DFT results

4H-carborundum, vanadium incorporated on the Si sublattice neighboring a F interstitial, 4H polytype, charge +2, on the Si site with 4 C at 1.88 to 1.89 Å, atom: V with 1 F at 1.88 Å, 4 C at 1.92 to 2.05 Å and 3 Si at 2.51 to 2.52 Å, part of the defect; r2SCAN ΔSCF (remark: such values missed their lab check, which had only other elements); 2p binding-energy shift of V with respect to vanadium (V) on a Si site, q = +1: 0.40 eV; initial-state component of the V 2p binding-energy shift, referenced to vanadium (V, not a vacancy) on the Si site, q = +1: 0.48 eV; ΔE_FS of the V 2p core-level binding-energy shift relative to vanadium (V) on Si's site, q = +1: -0.08 eV